Simulation summary

Calculations on HfNbN2 [Imma, orthorhombic] with PBEsol yield a near-Fermi-level density of states (DOS, window half-width ≈ 0.4 eV) of 0.367 states/eV per atom.

With revPBE, we obtain for Ni3AgCu2Sn2 [Cmmm, orthorhombic] a near-Fermi-level density of states (DOS, window half-width ≈ 0.4 eV) of 0.512 states/eV per atom.

Calculations on Sn2Si6C5Ge3 [P3m1, trigonal] with GFN1-xTB (tight binding) yield a near-Fermi-level density of states (DOS, window half-width ≈ 0.4 eV) of 0.135 states/eV per atom.

With LAK, we obtain for K3NaCrCl6 [R-3m, rhombohedral] (at 8 GPa) a near-Fermi-level density of states (DOS, window half-width ≈ 0.4 eV) of 0.213 states/eV per atom, a spin polarization P close to the Fermi level of 100 % and a maximum local spin moment of 3.739 μ_B.

Calculations on TaMo2N3 [P-3m1, trigonal] with PBEsol yield a near-Fermi-level density of states (DOS, window half-width ≈ 0.4 eV) of 0.416 states/eV per atom.

With rSCAN, we obtain for MoSi3O8 [P-4m2] (at 12 GPa) a near-Fermi-level density of states (DOS, window half-width ≈ 0.4 eV) of 0.179 states/eV per atom, a spin polarization P close to the Fermi level of -20.44 % and a maximum local spin moment of 0.462 μ_B.

With r2SCAN, we obtain for vanadium(II) sulfide (VS) [Cmcm, orthorhombic] (remark: doubtful: a missing or small moment may come from starting with too little spin, or none) a near-Fermi-level density of states (DOS, window half-width ≈ 0.4 eV) of 0.759 states/eV per atom.

With PW91, we obtain for FeCoNi2Si8 [P4mm] a near-Fermi-level density of states (DOS, window half-width ≈ 0.4 eV) of 0.337 states/eV per atom.

With PBE, we obtain for ScB7N8 [P-6m2, hexagonal] a near-Fermi-level density of states (DOS, window half-width ≈ 0.4 eV) of 0.090 states/eV per atom.

With PBEsol, we obtain for MnFeNi [Cm] a near-Fermi-level density of states (DOS, window half-width ≈ 0.4 eV) of 1.369 states/eV per atom and a maximum local spin moment of 1.744 μ_B.

With PBEsol, we obtain for Hf2ZrNbO8 [Amm2, orthorhombic] (under uniaxial strain of +0.75% in the [100] direction) (remark: doubtful) a near-Fermi-level density of states (DOS, window half-width ≈ 0.4 eV) of 0.304 states/eV per atom.

With SCAN, we obtain for ordered W0.25Mo0.75C [P63/mmc, hexagonal] ((0001)-plane biaxial strain: -2.4%) a near-Fermi-level density of states (DOS, window half-width ≈ 0.4 eV) of 0.291 states/eV per atom.

Calculations on Cr3P [I-4] (+0.5% biaxial strain in the (001) plane) with r2SCAN (remark: doubtful: the average over energy may be far from the value at the Fermi level itself, and can even change the other way) yield a near-Fermi-level density of states (DOS, window half-width ≈ 0.4 eV) of 0.944 states/eV per atom.

Calculations on InBeN [Cmce, orthorhombic] with r2SCAN yield a near-Fermi-level density of states (DOS, window half-width ≈ 0.4 eV) of 0.091 states/eV per atom.

Calculations on ordered W0.75Mo0.25Si2 [P2/m, monoclinic] with LAK yield a near-Fermi-level density of states (DOS, window half-width ≈ 0.4 eV) of 0.087 states/eV per atom.

Calculations on Nb2WMoS8 [Cm, monoclinic] ((100)-plane biaxial strain: -3.6%) with PBE+D3(BJ) (remark: doubtful) yield a near-Fermi-level density of states (DOS, window half-width ≈ 0.4 eV) of 0.447 states/eV per atom.